Compound	Case	Method	Remark	Result
SiCl4 adsorbed on the Co/Si-terminated CoSi2(110) surface	-	r2SCAN+rVV10//rev-vdW-DF2	the same calculation in rev-vdW-DF2 missed its lab check	adsorption energy ΔE_ads (exothermic negative) -0.51 eV; E_f [HCl(g)/SiH4(g)/H2(g) reference] -3.83 eV
TiCl4 adsorbed on fluorinated bixbyite In2O3(111), with 3.4 bridging F per nm²	coverage 0.56 per nm², intact	RPA+rSE@PBEsol//r2SCAN+rVV10	not checked against measurements; a bond of the surface opens	adsorbate binding energy Eb (more negative = stronger binding) -2.23 eV
SiMe3F adsorbed on Si(111), with one H on each top Si atom	non-dissociative adsorption, θ = 0.87 nm⁻²	r2SCAN+rVV10 in VASP	not checked against measurements	adsorbate binding energy Eb (more negative = stronger binding) -0.26 eV
C2H6 adsorbed on Si-terminated Mo5Si3(110)	-	optB88-vdW//rev-vdW-DF2	the same calculation in rev-vdW-DF2 missed its lab check	adsorption energy ΔE_ads (exothermic negative) -0.31 eV; energy of formation from CH4(g) and H2(g) 0.41 eV
Si-terminated hexagonal MoSi2(10-11) with adsorbed Mo(PF3)6	-	optB88-vdW//rev-vdW-DF2	the same calculation in rev-vdW-DF2 missed its lab check	adsorption energy ΔE_ads (exothermic negative) -0.72 eV; formation energy taking Mo(s), HF(g), PH3(g) and H2(g) as the reference states -13.12 eV
Cl(ads) on bare TiN(100), atomic adsorption	areal density of adsorbates: 0.86 nm⁻²	RPA@PBEsol//r2SCAN+rVV10	not checked against measurements	adsorbate binding energy Eb (more negative = stronger binding) -3.57 eV
HNMe2 adsorbed on amorphous SiO2 with 4.1 F per nm²	non-dissociative adsorption, θ = 0.69 nm⁻²	RPBE-D3//r2SCAN+rVV10	not checked against measurements; one small patch, and a learned potential made the glass; the surface is metastable, as it has a lower form	adsorbate binding energy Eb (more negative = stronger binding) -0.60 eV
adsorbed H2O on a fluorinated α-Al2O3 (0001) surface carrying 15.3 bridging F atoms per nm²	non-dissociative adsorption, θ = 0.73 nm⁻²	r2SCAN+rVV10	not checked against measurements	adsorbate binding energy Eb (more negative = stronger binding) -0.16 eV
H2O2 adsorbed on chlorinated rutile TiO2(110), with 2.6 terminal Cl and 2.6 bridging Cl per nm²	coverage 0.87 per nm², intact	r2SCAN+rVV10	not checked against measurements; depends on the slab's thickness; at best metastable, as a reacted form is lower in r2SCAN+rVV10	adsorbate binding energy Eb (more negative = stronger binding) -1.34 eV
dichloro(tetramethylethylenediamine)cobalt adsorbed on bare Cu(111)	coverage 1.14 per nm², intact	vdW-DF2	the same calculation in r2SCAN+rVV10 missed its lab check; partly dissociated, with a bond stretched by over 18%; at best metastable, as a reacted form is lower in r2SCAN+rVV10	adsorbate binding energy Eb (more negative = stronger binding) -0.95 eV
Hf(MeCp)2Me(OMe) adsorbed on bare W(110)	non-dissociative adsorption, θ = 0.67 nm⁻²	rev-vdW-DF2	the same calculation in r2SCAN+rVV10 missed its lab check; partly dissociated, with a bond stretched by over 18%; at best metastable, as a reacted form is lower in r2SCAN+rVV10	adsorbate binding energy Eb (more negative = stronger binding) -2.04 eV
CF2 on amorphous HfO2 with 6.7 OH/nm²	non-dissociative adsorption, θ = 0.84 nm⁻²	RPA+rSE@PBEsol//r2SCAN+rVV10	not checked against measurements; partly dissociated, with a bond stretched by over 18%; one small patch, and a learned potential made the glass; at best metastable, as a reacted form is lower in r2SCAN+rVV10; a bond of the surface opens	adsorbate binding energy Eb (more negative = stronger binding) -1.30 eV